crystal, symmetry, functional, remark, net spin moment [μB/atom]
VFeSb2O8, P2, r2SCAN+U, the magnetic order is undecided, 0.25
Ni4NaO4F, I4/mmm, r2SCAN+rVV10, -, 0.00
RbAgN2O6, C2, DFT-r2SCAN, -, 0.00
CrLi2O3, Fdd2, r2SCAN+U, -, 0.33
CsSbF6, P6_3mc, DFT-HSE06, -, 0.00
PdMnTe4, C2/m, r2SCAN+rVV10, -, 0.00
monoclinic Li2ZrO3, C2/c, DFT-PBE, -, 0.00
VLi3O4, P-43n, r2SCAN+U, -, 0.00
ReMoB, P4/mbm, DFT-r2SCAN, -, 0.00
wurtzite MgTe, P63mc, r2SCANh, -, 0.00
Br, Fm-3m, r2SCAN+D3, -, 0.00
NiLuGe2, Cmcm, DFT-r2SCAN, -, 0.00
Hf2SrBaTe6, Pmn2_1, r2SCAN+rVV10, -, 0.00
BeOsSi, P4/nmm, DFT-r2SCAN, -, 0.00
BeB2N2, P3m1, DFT-HSE06, -, 0.00
NiLi2Br4, Cmmm, DFT-r2SCAN, -, 0.00